Calculated properties

According to G0W0+BSE, Li₂BaSiO₄ (I4̄2m) ((100) in-plane biaxial strain of -1%) has a reflectance (589 nm) of 8.116 % and an index of refraction n for 589 nm light of 1.797.